A Ge_{Ga} center in InGaSSe (C2/m, no. 12) (1 of 6 replaced) was studied in r²SCAN+D3(BJ), where its lattice constant a equals 10.97 Å, its lattice constant b equals 3.850 Å, its lattice constant c equals 9.756 Å, its mean distance from the doped site to its 4 nearest neighbours equals 2.542 Å and its change in volume per atom equals -0.950 %.